{"formula": "pair of neutral Ba and Pt atoms in vacuum", "case": "lowest-energy state found, zero impact parameter, as a function of c.m. collision energy", "xc": "scalar-relativistic CCSD(T)", "remark": "not checked against measurements", "minimum internuclear distance at a collision energy of 300 eV [Å]": 1.029, "minimum internuclear distance at a collision energy of 3000 eV [Å]": 0.572}